Computed values

B2NP (P3m1), -1% biaxial strain in the (11-20) plane by GFN1-xTB (tight binding) → average volume per atom 8.8 Å3/atom
aluminum nitride, -2.4% uniaxial strain along [11-20] by PBEsol → hole effective mass (harmonic mean over directions) 0.725 m_0, elastic strain energy 6.332 meV atom⁻¹, uniaxial tensile stress (negative in compression) -8.099 GPa